Ga1 Ti6 Zn1 (Pm-3, no. 200)
functional: LDA
density of states within about 0.2 eV of the Fermi level: 0.847 states/eV per atom

In2Te (Cm)
functional: r²SCAN-L
remark: doubtful
density of states within about 0.2 eV of the Fermi level: 0.212 states/eV per atom

Au2 Ga2 Sr1 (P4/nmm, no. 129), 4 GPa
functional: HSEsol+SOC
density of states within about 0.2 eV of the Fermi level: 0.342 states/eV per atom

MgMnNi2N (P4/mmm)
functional: LAK
density of states within about 0.2 eV of the Fermi level: 0.452 states/eV per atom
spin polarisation near the Fermi level: -43.23 %
largest spin moment on one atom: 3.666 μB

Cr1 Hf2 Mo1 N2 (Amm2, no. 38)
functional: PBEsol
density of states within about 0.2 eV of the Fermi level: 0.749 states/eV per atom
shear modulus (Hill average): 92.44 GPa
Young's modulus (Hill average): 243.7 GPa
largest spin moment on one atom: 0.768 μB
Poisson's ratio (Hill average): 0.318
longitudinal speed of sound in a polycrystal: 5.498 km/s

Co1 In8 (P-62m, no. 189), under biaxial strain of +1.5% in the (0001) plane, other dimensions fixed
functional: PBEsol
density of states within about 0.2 eV of the Fermi level: 0.450 states/eV per atom
mean in-plane stress, positive in tension: 1.687 GPa

PdZn (Pmmn)
functional: r2SCAN
density of states within about 0.2 eV of the Fermi level: 0.298 states/eV per atom
mean Fermi velocity: 8.765 10⁵ m/s
shear modulus (Hill average): 32.23 GPa
Young's modulus (Hill average): 89.79 GPa
Poisson's ratio (Hill average): 0.393
longitudinal speed of sound in a polycrystal: 4.283 km/s

PdCoNiAuIn6 (Pm), +1.5% biaxial strain in the (001) plane
functional: PBEsol
density of states within about 0.2 eV of the Fermi level: 0.352 states/eV per atom
mean in-plane stress, positive in tension: 2.548 GPa

IrAl8 (I4/mmm)
functional: HISS
density of states within about 0.2 eV of the Fermi level: 0.357 states/eV per atom

argentic fluoride (AgF2) (Cmce, no. 64), (010) biaxial strain, ε = +1.5%
functional: LDA
density of states within about 0.2 eV of the Fermi level: 0.556 states/eV per atom
energy relative to the unstrained cell: 2.936 meV/atom
mean in-plane stress, positive in tension: 2.505 GPa

Al1 Au5 P1 (P4/mmm, no. 123)
functional: r2SCAN
density of states within about 0.2 eV of the Fermi level: 0.326 states/eV per atom

Cu1 P1 Pt5 (P4/mmm, no. 123), same cell size and shape as Pt5AgP
functional: SCAN
density of states within about 0.2 eV of the Fermi level: 0.776 states/eV per atom